DFT results

According to rev-vdW-DF2, an adatom of Ti on free-standing monolayer TiS3 (remark: depends on the cell's size; a carrier spreads over the cell; the same atoms are lower as another defect; not checked against measurements) has an E_f^0 referenced to hcp titanium of -0.90 eV, a neutral defect formation energy (Ti-rich) of -0.90 eV and a neutral defect formation energy (S-rich) of 3.26 eV.
According to hybrid DFT (HSE06), O on Te's site beside O on Te's site across the layer in free-standing monolayer 2H-MoTe2 (remark: a lower bound, as the guest's own compounds aren't counted; not checked against measurements) has a ΔE_f, neutral charge state, Mo-rich, O supplied by O2 gas of -4.24 eV and a ΔE_f, neutral charge state, Te-rich, O supplied by O2 gas of -3.24 eV.
According to rev-vdW-DF2, substitutional Zn on the Sn site adjacent to a S vacancy in freestanding single-layer 1T-SnS2 (remark: not checked against measurements) has a formation energy when neutral (from hcp Zn, α-Sn and α-S) of 1.23 eV.
At the hybrid DFT (HSE06) level, substitutional defect As_Se in an unsupported 1T-SnSe2 sheet one monolayer thick (remark: a lower bound, as the guest's own compounds aren't counted; not checked against measurements) shows an E_f(q = 0), Sn-rich, μ_As = μ(solid As) of 1.34 eV and an E_f(q = 0), Se-rich, μ_As = μ(solid As) of 1.94 eV.
According to rev-vdW-DF2, OH on S's site in free-standing monolayer SnS (puckered) (remark: a lower bound, as the guest's own compounds aren't counted; not checked against measurements) has a charge-neutral formation energy, Sn-rich limit, with O2 and H2 molecules as the O and H references of -1.59 eV and a charge-neutral formation energy, S-rich limit, with O2 and H2 molecules as the O and H references of -0.76 eV.
According to hybrid DFT (HSE06), tin substituting for molybdenum next to one hydrogen adatom in free-standing monolayer 2H-MoS2 (remark: not checked against measurements) has a formation energy when neutral (from α-Sn, H2 gas and bcc Mo) of 5.63 eV.
At the rev-vdW-DF2 level, 2% biaxially tensile-strained free-standing ML 2H-WS2 containing one Ta_W defect (remark: not checked against measurements) shows a neutral formation energy from bcc Ta and bcc W of -0.71 eV.
At the hybrid DFT (HSE06) level, a single-atom Al adsorbate on the Se face of unsupported Janus 2H MoSSe monolayer (remark: depends on the cell's size; not checked against measurements) shows a neutral-state formation energy with face-centred cubic aluminum as the reference phase of 2.45 eV.
At the hybrid DFT (HSE06) level, ruthenium substituting for tungsten next to one hydrogen adatom in free-standing monolayer 2H-WSe2 (remark: the same atoms are lower as another defect; a hybrid suits the metal reservoir poorly; not checked against measurements) shows a formation energy when neutral (from hcp Ru, H2 gas and bcc W) of 2.48 eV.
At the r²SCAN+rVV10 level, the Al adatom on free-standing monolayer GeSe (puckered) (remark: the same atoms are lower as another defect; not checked against measurements) shows a neutral-state formation energy with face-centred cubic aluminum as the reference phase of 1.73 eV.
At the rev-vdW-DF2 level, vanadium on Mo's site beside O on Se's site in free-standing monolayer 2H-MoSe2 (remark: a lower bound, as the guest's own compounds aren't counted; not checked against measurements) shows a neutral-state formation energy ΔH_f (Mo-rich limit, V in equilibrium with bcc V and O with O2 gas) of -2.54 eV and a neutral-state formation energy ΔH_f (Se-rich limit, V in equilibrium with bcc V and O with O2 gas) of -3.46 eV.
At the r²SCAN+rVV10 level, Se_S in a puckered GeS single layer without substrate (remark: a lower bound, as the guest's own compounds aren't counted; not checked against measurements) shows an E_f(q = 0), Ge-rich, μ_Se = μ(solid Se) of -0.14 eV and an E_f(q = 0), S-rich, μ_Se = μ(solid Se) of 0.18 eV.
According to hybrid DFT (HSE06), a vacancy of In beside an adatom of H in free-standing monolayer InSe (remark: not checked against measurements) has a neutral defect formation energy referenced to H2 gas and solid In of 2.08 eV.
According to rev-vdW-DF2, N adatom on free-standing monolayer GaS (remark: the same atoms are lower as another defect; not checked against measurements) has a formation energy for charge state q = 0, with N2 gas as the source of 3.37 eV.
According to rev-vdW-DF2, interstitial Mo inside the layer in free-standing monolayer MoSi2N4 (remark: the same atoms are lower as another defect; not checked against measurements) has a ΔH_f(q = 0) vs bcc Mo of 8.01 eV.
At the r²SCAN+rVV10 level, Cl adatom on free-standing monolayer GaTe (remark: not checked against measurements) shows a formation energy for charge state q = 0, with Cl2 gas as the source of 0.00 eV.
At the rev-vdW-DF2 level, Al substituting for Sn in free-standing monolayer SnO (remark: a lower bound, as the guest's own compounds aren't counted; not checked against measurements) shows a ΔE_f, neutral charge state, Sn-rich, Al supplied by fcc Al of -1.33 eV and a ΔE_f, neutral charge state, O-rich, Al supplied by fcc Al of -3.95 eV.